Computed values

* trigonal In3Al2BN6 in No. 157: PET-OMAD-S (machine-learned potential) (remark: doubtful: the cell and its end members may not have kept one structure) energy of mixing from InAlN2 and InBN2 in the P3m1 structure -10.84 meV/atom